According to WC, LaCuSb2O7Cl (P4/mmm) has a computed bandgap energy of 0.00 eV.
At the HSE06+D3(BJ) level, 2Ha-TaSe₂ (-3% uniaxial strain parallel to [112̄0]) shows a computed bandgap energy of 0.00 eV. Experiment gives unstrained TaSe2 (2H, P63/mmc) a band gap of 0 eV (a metal, no gap).
At the r2SCAN+D3(BJ) level, Ti4S2Se5Te (P3m1) shows a computed bandgap energy of 0.00 eV.
At the mBJ level, TiSiC2 (P63mc) (-1.5% uniaxial strain along [11-20]) shows a computed bandgap energy of 1.71 eV.
According to GW (G0W0 from r2SCAN), PbZn₅S₄Te₂ (R3) has a computed bandgap energy of 3.04 eV.
According to HISS, Ta₅CoRu₅Pt (Imm2) (shear strain of +6.75% between the [010] and [001] directions) has a computed bandgap energy of 0.00 eV.
According to HSE06, Rh3Sn4 (R-3m) has a computed bandgap energy of 0.00 eV.
According to revTPSS, Mg₂SnSiN₄ (Aem2) has a computed bandgap energy of 1.56 eV.
At the PBEsol level, HfCo2Sn (Pm-3m) shows a computed bandgap energy of 0.00 eV.
According to PBEsol, Ir2Co7Ni (P3m1) (at 10 GPa) has a computed bandgap energy of 0.00 eV.
According to HSE06, AlGa₅N₅As (P3m1) has a computed bandgap energy of 0.00 eV.
At the MS-B86bl level, Ti₄PtGa (I422) (lattice fixed to that of Zr₄PtGa) shows a computed bandgap energy of 0.00 eV.
At the DD-PBE0 level, Cd₂TeSO₈ (P4̄m2) (under 1 GPa pressure) (remark: doubtful: the cell may not be fully relaxed) shows a computed bandgap energy of 6.87 eV.
At the HSE06 level, LiZn₂GaO₄ (I4̄2m) shows a computed bandgap energy of 3.57 eV.
At the r2SCAN level, Ge3Si2C (Cm) (+2% biaxial strain in the (001) plane) shows a computed bandgap energy of 0.00 eV.
According to sX-LDA, Zn₄Cd₆SeSTe₈ (P1) ((001) biaxial strain, ε = +0.5%) has a computed bandgap energy of 1.32 eV.
At the HSE06 level, Cs2RbCuF6 (Fm-3m) shows a computed bandgap energy of 3.99 eV.
According to PBEsol, TiTaMn4 (P-3m1) has a computed bandgap energy of 0.00 eV.
According to r2SCAN0, ZrS2 (Pca21) has a computed bandgap energy of 2.58 eV. Experimentally, ZrS2 (P-3m1) has a band gap of 1.7 eV.
According to HSE06, In₆MoO₁₂ (R3̄) has a computed bandgap energy of 3.65 eV.
According to PBEsol, Sr₂Sb₂O₇ (Cmcm) has a computed bandgap energy of 0.00 eV. Measurements on Sr2Sb2O7 (weberite, Imma) find a band gap of 4.0 eV.
According to LDA, trigonal Ge₂Sb₂Te₅ has a computed bandgap energy of 0.00 eV. In experiments on it, the optical gap is 0.5 eV (hexagonal).
According to DD-RSH-CAM, C₉H₉NO₂ (P1̄) ((001) biaxial strain, ε = -2.4%) has a computed bandgap energy of 5.56 eV.
At the PBEsol level, Tl₈Al (I4/mmm) shows a computed bandgap energy of 0.00 eV.
At the HSE06 level, In₅SbAs₄ (I4/mmm) (under 0.5 GPa pressure) shows a computed bandgap energy of 0.00 eV.
According to LDA, In₂ZrBr₂I₄ (C2/m) has a computed bandgap energy of 1.58 eV.
According to HSE06, KBiSTe (P21/m) (remark: doubtful: a label or description may not fit the structure that was computed) has a computed bandgap energy of 1.69 eV.
At the mBEEF level, Fe₄P₅O₁₃ (P1̄) (remark: not the ground state) shows a computed bandgap energy of 0.00 eV.
At the r2SCAN level, Nb₂InO₆ (C2/m) (under 16 GPa pressure) shows a computed bandgap energy of 0.00 eV.
At the r2SCAN level, Sr₂Pb₄O₄BrCl₃ (P1) shows a computed bandgap energy of 2.77 eV.
At the LDA level, HfMnRhNi (F4̄3m) shows a computed bandgap energy of 0.00 eV.
At the evGW@r2SCAN level, La₂Sc₃GaN₆ (Pm) (lattice fixed to that of Y₂Sc₃GaN₆) shows a computed bandgap energy of 0.47 eV.